Calculated properties

At the DFT-r2SCAN level, Au_Ru (next to 6 Ru and 8 Zr) in InRu3Zr2 (P4/mmm) (on 1 of 12 sublattice sites) shows a density of states within about 0.4 eV of the Fermi energy of 0.323 states/eV per atom.